First-principles data

| Crystal | Symmetry | System | Theory | Surface formation energy [J/m²] |
|---|---|---|---|---|
| GaTaBr₈(001) slab | Cmcm, no. 63 | - | r²SCAN | 0.04 |
| MgZn3O4 | Pmn21 | (110) surface | r²SCAN | 1.19 |